Computed values

the aqueous oxidation of the Si-Si bond of SiH3-SiH3 (a cluster model of silicon) by H2O2 with NH3 (microsolvated by 3 additional waters, 1 M etchant with its components preassociated, oxidation via a stepwise route) was studied in PBE0-D3(BJ)/SMD//B3LYP-D4 (remark: this method missed its lab check), where its free energy of the pre-reaction complex with respect to the isolated reactants at 25 °C equals 30.9 kJ/mol, its free energy of the Si–O bond-forming transition state TS1 relative to the isolated reactants at 25 °C equals 60.2 kJ/mol, its G_rel of the intermediate (adduct, 25 °C, separated reactants as reference) equals 55.0 kJ/mol, its Gibbs free energy change from the free reactants to the second transition state (Si–O bond forms as the Si–Si and O–O bonds break) at 25 °C equals 76.7 kJ/mol and its ΔG of the product complex vs. separated reactants (25 °C) equals -457.4 kJ/mol.

H2O2-mediated Mo–O bond scission in the MoO3 model cluster MoO2(OH)-OMoO2OH in water without cleavage of the etchant's O–O bond (pathway with the entering group first bound to the metal, at 1 M etchant with 3 more explicit waters) was studied in ωB97M-V/C-PCM//B3LYP-D4 (remark: this method missed its lab check; includes the metal's uptake of water; the metal may hold too few waters; forms with a further bridge, which can be much lower, were left out), where its free energy of the pre-reaction complex with respect to the isolated reactants at 25 °C equals 11.2 kJ/mol, its G_rel of the 1st intermediate (intact bond, new metal-bound group other than H2O, T = 25 °C, referenced to separated reactants) equals 29.2 kJ/mol, its G(INT2) − G(separated reactants) at 25 °C (bond intact, new non-aqua ligand on the metal) equals 29.7 kJ/mol, its ΔG(TS3, Mo–O cleavage) vs. separated reactants at 25 °C equals 54.4 kJ/mol and its ΔG of the product complex vs. separated reactants (25 °C) equals 35.6 kJ/mol.

Within r2SCAN-D4/SMD//B3LYP-D4, Si(OSiH3)3-H + NH2O⁻ (Si-H cleavage in water, Si native oxide cluster model) (3 additional explicit water molecules, 1 M etchant, associative mechanism) (remark: this method missed its lab check) is found to have a free energy of the pre-reaction complex with respect to the isolated reactants at 25 °C of 32.8 kJ/mol, a G(first intermediate, adduct) − G(separated reactants) at 25 °C of -10.6 kJ/mol, a Gibbs energy change from the separated reactants to transition state 2 (formation of the Si–O bond accompanied by hydrogen transfer) at 25 °C of 24.3 kJ/mol, a ΔG of the second intermediate vs. separated reactants (adduct, 25 °C) of 16.5 kJ/mol, a Gibbs energy of the third transition state relative to the separated reactants (Si-H breaks and H transfer, 25 °C) of 27.9 kJ/mol and a ΔG of the product complex vs. separated reactants (25 °C) of -91.9 kJ/mol.

Ge–O bond cleavage in Ge(OH)3-OSiH3 (a cluster model of SiGe oxide) by H3PO4 in aqueous solution (3 additional explicit water molecules, 1 M etchant, associative mechanism) was studied in r2SCAN-D4/SMD//B3LYP-D4 (remark: this method missed its lab check), where its free energy of the pre-reaction complex with respect to the isolated reactants at 25 °C equals 7.7 kJ/mol, its free energy of the Ge–O bond-forming transition state TS1 relative to the isolated reactants at 25 °C equals 23.4 kJ/mol, its G(first intermediate, adduct) − G(separated reactants) at 25 °C equals 5.5 kJ/mol, its G(TS2) − G(separated reactants) for H transfer at 25 °C equals 23.4 kJ/mol, its ΔG of the second intermediate vs. separated reactants (adduct, 25 °C) equals 26.6 kJ/mol and its ΔG of the product complex vs. separated reactants (25 °C) equals 15.0 kJ/mol.

Ge–O bond cleavage in Ge(OH)3-OSiH3 (a cluster model of SiGe oxide) by NH3 in aqueous solution (3 additional explicit water molecules, 1 M etchant, associative mechanism) was studied in ωB97M-V/C-PCM//B3LYP-D4 (remark: this method missed its lab check), where its free energy of the pre-reaction complex with respect to the isolated reactants at 25 °C equals 28.9 kJ/mol, its free energy of the Ge–N bond-forming transition state TS1 relative to the isolated reactants at 25 °C equals 31.8 kJ/mol, its G(first intermediate, adduct) − G(separated reactants) at 25 °C equals 9.5 kJ/mol, its Gibbs free energy change ΔG on going from the separated reactants to the second TS (Ge–O bond formation) at 25 °C equals 30.6 kJ/mol, its ΔG of the second intermediate vs. separated reactants (adduct, 25 °C) equals 28.4 kJ/mol and its G(TS3, 2 H transfers) − ΣG(isolated reactants) at 25 °C equals 63.7 kJ/mol.

Within ωB97M-V/C-PCM//B3LYP-D4, the oxidative attack of aqueous HO2⁻ on the Ge–Si bond of the Ge(SiH3)(OH)2–SiH3 cluster model of SiGe (3 extra explicit H2O, [etchant] = 1 M, multistep oxidation pathway) (remark: this method missed its lab check) is found to have a free energy of the pre-reaction complex with respect to the isolated reactants at 25 °C of 12.3 kJ/mol, a G(first intermediate, adduct) − G(separated reactants) at 25 °C of -0.1 kJ/mol, a Gibbs energy of the second transition state relative to the separated reactants (Si-O forms and Ge-O breaks, 25 °C) of 16.4 kJ/mol, a Gibbs energy of the second intermediate relative to the separated reactants (with the bond whole, 25 °C) of -5.7 kJ/mol, a ΔG(TS3, Ge–Si cleavage) vs. separated reactants at 25 °C of -0.1 kJ/mol and a Gibbs energy of the third intermediate relative to the separated reactants (with the bond broken and nothing in its place, 25 °C) of -32.8 kJ/mol.

Within DLPNO-CCSD(T)/CBS//B3LYP-D4 plus ωB97M-V/SMD solvation, the aqueous cleavage of the Si-H bond of SiH(GeH3)F-H (a cluster model of SiGe) by OH⁻ (3 further explicit waters, etchant at 1 mol/L, associative path) (remark: this method missed its lab check) is found to have a free energy of the pre-reaction complex with respect to the isolated reactants at 25 °C of 34.4 kJ/mol, a G(first intermediate, adduct) − G(separated reactants) at 25 °C of -17.7 kJ/mol, a relative free energy of the bond-cleaved second intermediate bearing a new group on its center (25 °C, sum of isolated reactants set to zero) of 18.4 kJ/mol and a ΔG of the product complex vs. separated reactants (25 °C) of -101.4 kJ/mol.

the splitting of the Ge–H bond in GeH2(GeH3)–H (a cluster mimicking Ge) on reaction with HF under aqueous conditions (1 M etchant, +3 explicit H2O, direct reaction, no adduct formed) was studied in LC-ωPBE-D3(BJ)/SMD//B3LYP-D4 (remark: this method missed its lab check), where its free energy of the pre-reaction complex with respect to the isolated reactants at 25 °C equals 28.2 kJ/mol, its ΔG(separated reactants → TS) at 25 °C for Ge–H rupture accompanied by Ge–F formation and 4 H transfers equals 147.2 kJ/mol and its ΔG of the product complex vs. separated reactants (25 °C) equals 20.6 kJ/mol.